Calculations on P$\bar{3}$m1 Ge$_{2}$Sb$_{2}$Te$_{5}$(0001) on top of I4/mcm SrS$_{2}$(100) with r2SCAN+rVV10 with HSE06 band edges yield a valence offset (film less substrate) of 0.352 eV and a conduction offset (film less substrate) of -1.69 eV. With r2SCAN, we obtain for Sn/Ge(001) an interface energy of 0.455 J/m². With r2SCAN+rVV10, we obtain for I4/m Nb$_{5}$Te$_{4}$(110) on Fm$\bar{3}$m Pd(111) a work of separation of 2.40 J/m², a shortest distance across of 2.56 Å and a contact potential of -1.08 eV. Calculations on Dy/GaSb(001) with r2SCAN yield an interface energy of -2.53 J/m².